Computed values

Crystal, Space group, Functional, Remark, Result
Mo6Al7 intermetallic, No. 166, TM, -, electronic DOS in a window of about ±0.4 eV centered on the Fermi energy 0.566 states/eV per atom
sodium uranium nitride NaUN4, No. 166, PBEsol, without LO-TO splitting, top zone-centre optical mode 769 1/cm